BiInSb2Te6 (space group Pm), sheet, 1 layer / r²SCAN+rVV10 (remark: doubtful) / VBM depth below vacuum: 5.20 eV
AlSiP3 (space group Pnma), (100) surface, 8.8 Å film / HSEsol (remark: doubtful: the cells may differ in a second way, such as a distortion that only some of them made, so their differences needn't come from the stated change) / VBM depth below vacuum: 5.25 eV
monoclinic AlNbO4 (space group C2/m), (001) surface, 6.2 Å film / PBEsol / VBM depth below vacuum: 6.89 eV
SeSr3Te2(001) surface (space group No. 71), 13.8 Å thick film / HSE06 / VBM depth below vacuum: 4.77 eV
Al2CO (space group I-42d), (110) surface, 7.8 Å film / rVV10 / VBM depth below vacuum: 5.03 eV
ilmenite-type zinc metastannate(10-11) surface, 4.4 Å thick film / HISS / VBM depth below vacuum: 8.56 eV
Br6CrMgRb(11-20) surface (space group No. 149), 6.6 Å thick film / r²SCAN+rVV10 / VBM depth below vacuum: 7.02 eV
HfS3Te3Zr2 (space group No. 1), 2D form, N = 3 layers / r²SCAN+D3(BJ) / VBM depth below vacuum: 5.12 eV
KZnP, (11-20) film, about 10 Å thick (on the ordered crystal's own axes), with Na for the outermost K / HISS / VBM depth below vacuum: 4.39 eV
ScInSe2 (space group R-3m), (11-20) surface, 5.8 Å film / MS2 / VBM depth below vacuum: 4.34 eV
Br5PRb2, (100)-oriented film, thickness: approx. 12 Å, indexing: ordered cell / PBEsol / VBM depth below vacuum: 5.76 eV
Cs2NiPo2(010) surface (space group No. 71), 8.4 Å thick film / r²SCAN+rVV10 / VBM depth below vacuum: 3.37 eV
SrSn5Te6 (space group C2/m), (010) surface, 20.2 Å film / SG4 / VBM depth below vacuum: 4.60 eV
Cd3Cl2O2(010) surface (space group No. 14), 10.1 Å thick film / HSE06 / VBM depth below vacuum: 7.08 eV
GaIn7Se8, 2D form / PBEsol (remark: doubtful) / VBM depth below vacuum: 5.95 eV
Bi3CuO6(110) surface (space group No. 10), 9.5 Å thick film / HSEsol / VBM depth below vacuum: 6.07 eV
OSrTeZn(11-20) surface (space group No. 186), 6.2 Å thick film / r²SCAN+D4 / VBM depth below vacuum: 4.98 eV
scandium(III) sulfide(100) surface (space group No. 70), 3.7 Å thick film / HSE06 / VBM depth below vacuum: 6.67 eV
copper aluminum ditelluride (space group No. 6), 2D form, 1-layer slab / HSE06+D3 (remark: doubtful) / VBM depth below vacuum: 5.14 eV
OS2Y2(001) surface (space group No. 14), 10.1 Å thick film / PBEsol / VBM depth below vacuum: 6.01 eV
MgSe2Zr(11-20) surface (space group No. 194), 9.3 Å thick film / HSE06 / VBM depth below vacuum: 3.62 eV
AlAs5B2Ga2(11-20) surface (space group No. 160), 7.5 Å thick film / HSE06 / VBM depth below vacuum: 5.52 eV
strontium telluride(10-10) surface (space group No. 194), 11.9 Å thick film / HISS+SOC / VBM depth below vacuum: 5.67 eV
gadolinium ditelluride(100) surface (space group No. 129), 8.8 Å thick film / PBEsol / VBM depth below vacuum: 4.94 eV
MoS4Te4W3, 2D form / r²SCAN+D3(BJ) / VBM depth below vacuum: 5.22 eV
rubidium uranate(100) surface (space group No. 139), 10.8 Å thick film / TASK / VBM depth below vacuum: 2.95 eV
lanthanum bromide, (0001)-oriented film, thickness ≈ 11 Å / HSE06 / VBM depth below vacuum: 7.16 eV
CdO3Zn2(010) surface (space group No. 9), 5.0 Å thick film / PBEsol / VBM depth below vacuum: 5.45 eV
KNa2P(110) surface (space group No. 225), 7.6 Å thick film / HSE06 / VBM depth below vacuum: 3.30 eV
CdHg2Se2Te(110) surface (space group No. 36), 19.8 Å thick film / SOGGA / VBM depth below vacuum: 5.13 eV
Al3PAs2 (space group I-4m2), (100) surface, 4.0 Å film / LDA / VBM depth below vacuum: 5.87 eV
SrPbZn2O2S2 (space group P3m1), sheet, 1 layer / TASK (remark: doubtful) / VBM depth below vacuum: 7.28 eV